First-principles data

r2SCAN run on hexagonal LuAuGe (11-20) (space group P63mc), 4.4 Å slab finished: calculated bandgap energy = 0.00 eV
r2SCAN+D3(BJ) run on monoclinic Hf2Sn6PS15 (space group Cm), two solute atoms far from each other finished: calculated width of the largest electronic gap close to EF = 0.486 eV, calculated highest occupied to lowest unoccupied eigenvalue gap = 0.486 eV
PBEsol run on RhPtNiAl3 (space group Amm2) finished: volume per atom = 13.1 Å³ per atom
MACE-MPA-0 (machine-learned potential) run on paradamite (HZn2AsO5), Si atom occupying an As lattice site, 1 out of 4 finished: ΔE_sub = -3.39 eV
PBE run on delafossite LaCuO2, neutral La on the Cu site, 32-atom host supercell finished: average outward breathing displacement of the defect's nearest neighbours = 0.335 Å, largest atomic shift in the host crystal = 0.335 Å
LDA run on hexagonal iron monotelluride (10-10) (space group P63/mmc), 3.6 Å slab finished: density of states within about 0.2 eV of the Fermi energy = 1.833 states/eV per atom, degree of spin polarisation around EF = -58.42 %, largest local spin magnetic moment μ_spin = 2.449 Bohr magnetons
PBEsol run on Ge (space group P-3m1), neutral O interstitial, under +1.5% of biaxial strain in the (0001) plane, 36-atom cell, from the pure elements finished: ΔEf = -1.51 eV
vdW-DF-cx run on rhombohedral Na2TaNbO6 (space group R3), Hf atom occupying a Ta lattice site, 1 out of 4 finished: total spin magnetic moment of the cell = 1 Bohr magnetons, largest local spin magnetic moment μ_spin = 0.112 Bohr magnetons
r2SCAN+D3(BJ) run on Sb2Te3 (space group R-3m), sheet, 1 layer finished: E_vac − E_VBM = 5.01 eV
PBE run on cubic HgTe (mercuric telluride) (space group F-43m), (110) face, 4.7 Å slab finished: E_vac − E_VBM = 5.09 eV [experimental value: HgTe (F-43m): ionisation energy 5.5 eV (photoelectric threshold)]
PET-OMat-S (machine-learned potential) run on orthorhombic Cs3V2CrF12 (space group Amm2) finished: volume per atom = 18.8 Å³ per atom
r2SCAN run on trigonal In2AsP (space group P3m1), Zn atom occupying an In lattice site (next to 1 As and 3 P), 1 out of 18 finished: unit-cell parameter a = 4.207 Å, c lattice constant = 6.963 Å, average nearest-neighbor distance at the 4-coordinate dopant site = 2.442 Å, volumetric strain based on volume per atom = -1.468 %
PBEsol run on PbSb2Te4, In atom occupying a Pb lattice site in a sheet, 1 out of 4 finished: unit-cell parameter a = 4.303 Å, out-of-plane distance between the outermost atoms = 11.08 Å, average nearest-neighbor distance at the 6-coordinate dopant site = 3.093 Å, areal strain based on area per atom = -0.119 %
SevenNet-l3i5 (machine-learned potential) run on rhombohedral MgCd3Zn4O8 (space group R-3m) finished: formation energy per atom = -1.31 eV atom⁻¹
PBE run on SnTiO4 (space group Pmn21) finished: formation energy per atom = -2.32 eV atom⁻¹
r2SCAN run on monoclinic Bi4P4Te3S3 (space group P2/m) (remark: doubtful: it includes the strain energy of another functional's geometry) finished: enthalpy of mixing ΔH_mix from the R-3m end members Bi2P2Te3 and Bi2P2S3 = -28.83 meV/atom
CHGNet 0.3.0 (machine-learned potential) run on ilmenite LN finished: K0 = 66 GPa [experimental value: LiNbO3 (R3c): bulk modulus 112 GPa]
optB88-vdW run on SnSSe (space group Cm), sheet, 1 layer (remark: doubtful) finished: electron affinity (EA) = 5.41 eV
AM05 run on tetragonal Ga4AlAs5 (space group I-4), neutral Al-site vacancy, pure-element reservoirs, 40-atom supercell (remark: doubtful: it includes the strain energy of another functional's geometry) finished: ΔEf = 3.46 eV
WC run on Ba2LaCu2TaO8 (space group P4/mmm), N substituting for O (2-fold site), 1 in 16 (remark: doubtful) finished: density of states within about 0.4 eV of the Fermi energy = 0.326 states/eV per atom
rVV10 run on monoclinic SnGe3SSe3 (space group Pm), neutral Se-site vacancy (site 3 of 3), pure-element reservoirs, 32-atom supercell finished: ΔEf = 2.21 eV
LDA run on orthorhombic In3Ga2As5 (space group Imm2) (remark: doubtful: it includes the strain energy of another functional's geometry) finished: formation energy per atom = -0.23 eV atom⁻¹
PBE+D3 run on monoclinic In6AlGaP8 (space group Pm) (remark: doubtful: it includes the strain energy of another functional's geometry) finished: enthalpy of mixing ΔH_mix from the R3m end members In3AlP4 and In3GaP4 = 0.366 meV/atom
AM05 run on LaTh3Zn2 (space group Fmm2), neutral Zn vacancy, 24-atom cell finished: density of states within about 0.4 eV of the Fermi energy = 1.242 states/eV per atom